{"compound": "CrPt5P", "space_group": "P4/mmm, #123", "system": "magnetic configuration: parallel", "method": "LDA", "net magnetization [μB/atom]": 0.46}
{"compound": "W2MoSe3STe2", "space_group": "P1, #1", "system": "ordered P1 structure with 38% unlike-atom pairs", "method": "r2SCAN+D3(BJ)", "energy difference ΔE with respect to the Cm arrangement having 42% dissimilar-atom pairs [meV per atom]": -4.123}
{"compound": "NiCu6", "space_group": "C2/m, #12", "method": "PBEsol+DMFT", "maximum long-time d-shell magnetic moment in the paramagnetic phase [μ_B]": 0.150, "largest unscreened (instantaneous) d-shell local moment [μ_B]": 0.969, "mass enhancement factor": 1.293}
{"compound": "Cs2BaSrTe2F2", "space_group": "P4mm, #99", "system": "at p = 4.5 GPa", "method": "SCAN0", "calculated minimum direct energy gap [eV]": 2.599}